Computed values

a 2-atom Cu cluster on TiN(111), with a full layer of O in the places of the next N, and H on one O in three (lowest form found, unreacted with the surface) was studied in r2SCAN+rVV10 (remark: this method missed its lab check; an idealized termination), where its formation energy per metal atom (reference: bulk metal) equals 2.20 eV and its cohesive energy per atom of the adsorbed cluster, including its bonding to the surface, vs. free atoms (positive = bound) equals 1.93 eV.
Ir_3 supported on non-terminated Si(100) with a p(2×2) buckled-dimer structure (lowest-energy isomer located, incl. any surface reaction) was studied in rev-vdW-DF2 (remark: the same calculation in r2SCAN+rVV10 missed its lab check; an atom lies within the surface; it reacts with the surface, and a lower structure may well be missing), where its formation energy per metal atom (reference: bulk metal) equals 0.08 eV and its cohesive energy per atom of the adsorbed cluster, including its bonding to the surface, vs. free atoms (positive = bound) equals 7.63 eV.